SevenNet-0 (machine-learned potential) predicts that monoclinic ordered HfSnS1.5Te1.5Se (No. 6) (remark: doubtful: it includes the strain energy of another functional's geometry) has a ΔH_mix relative to Hf2Sn2S3Se5 (Pm) and Hf2Sn2S3Te5 (Pm) of 24.21 meV per atom.